Calculated properties

According to HSE06, a Zn-on-Ti substitution in orthorhombic CaTi$_2$O$_4$ (calcium titanium oxide) (Cmcm) (on 1 of 12 sublattice sites) has a density of states within about 0.4 eV of the Fermi level of 0.041 states/eV per atom.
At the WC level, tetragonal CuAuLi$_8$ intermetallic (I4$_1$/a) shows a density of states within about 0.4 eV of the Fermi level of 0.367 states/eV per atom.
At the r²SCAN level, tetragonal W$_5$Mo$_3$ intermetallic (P4/mmm) shows a density of states within about 0.4 eV of the Fermi level of 0.497 states/eV per atom.
At the PBEsol level, a Zr-on-Nb substitution (site 1 of 5) in tetragonal Nb$_{14}$MoRh intermetallic (P4/mmm) (on 1 of 28 sublattice sites) shows a density of states within about 0.4 eV of the Fermi level of 1.045 states/eV per atom.
According to PBEsol, tetragonal Co$_{13}$Au$_2$Ni$_{12}$ intermetallic (I4/mmm) (dopants far apart) has a density of states within about 0.4 eV of the Fermi level of 1.067 states/eV per atom, a spin polarisation near the Fermi level of -63.53 %, a net spin moment of the cell of 28.48 μB, a largest spin moment on one atom of 1.741 μB and an interaction energy of the pair (negative for attraction) of -0.160 eV.
At the HSE12s level, tetragonal Ta$_2$Ru$_3$Co$_3$ intermetallic (P$\bar{4}$m2) shows a density of states within about 0.4 eV of the Fermi level of 0.604 states/eV per atom.
At the PBEsol level, a Ta-on-Ca substitution in monoclinic Ca$_2$GdO$_3$ (calcium gadolinium oxide) (C2/m) (on 1 of 8 sublattice sites) shows a density of states within about 0.4 eV of the Fermi level of 0.357 states/eV per atom, a spin polarisation near the Fermi level of -7.88 %, a net spin moment of the cell of 0.311 μB and a largest spin moment on one atom of 6.843 μB.
According to PBEsol, orthorhombic Au$_3$Cu$_4$ intermetallic (Fmmm) (remark: doubtful: it relaxed to a cell whose proportions differ from the given one's by over 8%) has a density of states within about 0.4 eV of the Fermi level of 0.286 states/eV per atom.
According to r2SCAN+D3(BJ), orthorhombic V$_5$InC$_2$ (vanadium indium carbide) (Immm) has a density of states within about 0.4 eV of the Fermi level of 0.570 states/eV per atom.
At the HSE06 level, a neutral vacant Sc site in tetragonal Sc$_2$HfGa$_5$ intermetallic (I4mm) (supercell of 64 atoms) shows a density of states within about 0.4 eV of the Fermi level of 0.350 states/eV per atom.
According to TASK, Fe substituting for In (site 1 of 2) in InBP2 (P3m1) (1 in 8) has a density of states within about 0.4 eV of the Fermi level of 0.140 states/eV per atom.
According to HSE03, Cd substituting for Mg in Mg3Ir2CuIn3 (P-62m) (1 in 9) has a density of states within about 0.4 eV of the Fermi level of 0.351 states/eV per atom.